First-principles data

Formula  Space group  System  Theory  N(E) within ~0.2 eV of E_F [states/eV per atom]  Spin polarisation of the electronic states near the Fermi level [%]  Maximum site-projected spin moment [Bohr magnetons]
TlBiCr2O6  Pmm2  with the lattice vectors of TlBiMo2O6  PBEsol  0.480  99.55  2.076